Simulation summary

According to rSCAN, spinel tricobalt tetrasulfide has a DOS near EF (about ±0.4 eV) of 0.640 states/eV per atom.
According to vdW-DF-cx, Si6GeCSn4 (C2) has a DOS near EF (about ±0.4 eV) of 0.108 states/eV per atom.
According to r2SCAN, In2GaNAs2 (P3m1, No. 156) has a DOS near EF (about ±0.4 eV) of 0.083 states/eV per atom.
At the LDA level, a B atom occupying a C lattice site (B_C) (site 1 of 2) in Si5C2Ge2Sn (R3m, No. 160) (16.7% B doping) shows a DOS near EF (about ±0.4 eV) of 0.165 states/eV per atom.
According to PBEsol, SiMoN2 (P3m1, No. 156) has a DOS near EF (about ±0.4 eV) of 0.132 states/eV per atom.
At the PBEsol level, a Ga atom occupying a C lattice site (Ga_C) in Ge5C (I-4m2, No. 119) (on 1 of 5 sublattice sites) shows a DOS near EF (about ±0.4 eV) of 0.149 states/eV per atom.
According to r2SCAN, V2CN (P4/mmm, No. 123) has a DOS near EF (about ±0.4 eV) of 0.659 states/eV per atom.
At the r2SCAN level, a Ta atom occupying a Hf lattice site (Ta_Hf) in HfZr2N3 (I4/mmm, No. 139) (on 1 of 5 sublattice sites) shows a DOS near EF (about ±0.4 eV) of 0.317 states/eV per atom.
At the PBE level, a neutral Zr vacancy in Zr2Ga (I4/mcm) (24-atom cell) shows a DOS near EF (about ±0.4 eV) of 1.073 states/eV per atom.
At the PBE level, a Mg atom occupying an Ag lattice site (Mg_Ag) in silver indium telluride (R3m, No. 160) (on 1 of 7 sublattice sites) shows a DOS near EF (about ±0.4 eV) of 0.212 states/eV per atom.
According to PBEsol, a sheet of SnTiSe4 has a DOS near EF (about ±0.4 eV) of 0.287 states/eV per atom.
According to PBEsol, a neutral vacancy on the Cr sublattice (V_Cr) in iron chromium sulfide (Fd-3m, No. 227) (calculated in a cell of 28 atoms) has a DOS near EF (about ±0.4 eV) of 0.538 states/eV per atom, a spin polarization near the Fermi level of 59.19 %, a net spin magnetic moment per cell of 2.971 Bohr magnetons and a highest spin moment of any atom of 2.793 Bohr magnetons.
According to PBEsol, neutral interstitial Ar (Ar_i) in Mg2Sc (P6_3/mmc, No. 194) (calculated in a cell of 24 atoms) has a DOS near EF (about ±0.4 eV) of 0.941 states/eV per atom.
According to PBEsol, a neutral N vacancy in Nb3CN2 (P-6m2) (24-atom cell) has a DOS near EF (about ±0.4 eV) of 0.362 states/eV per atom.
According to PBEsol, Nb substituting for Ti (site 3 of 3) in HfTi3Si4 (Pm) (16.7% Nb) has a DOS near EF (about ±0.4 eV) of 0.394 states/eV per atom.
At the AM05 level, PbSi5Ge6 (P3m1, No. 156) shows a DOS near EF (about ±0.4 eV) of 0.138 states/eV per atom.
At the MS2 level, PtPdSi (P-62m, No. 189) shows a DOS near EF (about ±0.4 eV) of 0.176 states/eV per atom.
According to PBEsol, rock-salt niobium monocarbide (Fm-3m, No. 225) (remark: doubtful) has a DOS near EF (about ±0.4 eV) of 0.367 states/eV per atom.
According to PBE, MgCuSb (I-4m2, No. 119) ((001) biaxial strain, ε∥ = -1.5%) has a DOS near EF (about ±0.4 eV) of 0.135 states/eV per atom.
According to PBE, an In atom occupying an Al lattice site (In_Al) (next to 8 Al, 2 Ta and 2 Ti) in TiTaNbAl9 (Fmm2, No. 42) (11.1% In doping) has a DOS near EF (about ±0.4 eV) of 0.279 states/eV per atom.
At the r2SCAN level, ScInZr2N4 (R3m, No. 160) shows a DOS near EF (about ±0.4 eV) of 0.162 states/eV per atom.
According to PBE, Nb substituting for Ta in TaWS4 (P-6m2) (1 in 4) has a DOS near EF (about ±0.4 eV) of 0.334 states/eV per atom.
At the r2SCAN+D3(BJ) level, NbWSe4 (P-6m2) shows a DOS near EF (about ±0.4 eV) of 0.376 states/eV per atom.
According to PBE, Hf2Zr2TiN5 (Immm, No. 71) has a DOS near EF (about ±0.4 eV) of 0.346 states/eV per atom.